Simulation summary

When the (211) surface of Sr2NiNbO6 (I4/m) is calculated with r2SCAN, the E_surf is 1.1 J m-2.

We ran PBEsol on a (111)-oriented Mg6Cu16Si7 surface (#225) and found that its E_surf is 1.3 J m-2.

When a (0001)-oriented Li12Ge2S5 surface (#166) is calculated with r2SCAN, the E_surf is 0.4 J m-2.

When a (201)-oriented Ni5Si4 surface (#11) (no spin) is calculated with r2SCAN, the E_surf is 2.0 J m-2.

We ran r2SCAN on a (001)-oriented Sr3LaAl2Ta2O12 surface (#115) and found that its E_surf is 1.3 J m-2.

When a (001)-oriented Cu2NiAl surface (#99) (no spin) is calculated with r2SCAN, the E_surf is 1.7 J m-2.

When a (210)-oriented CdSb2O4 surface (#135) is calculated with r2SCAN, the E_surf is 0.4 J m-2.

We ran r2SCAN on a (001)-oriented Mn7Ni8Al5 surface (#123) and found that its E_surf is 2.3 J m-2.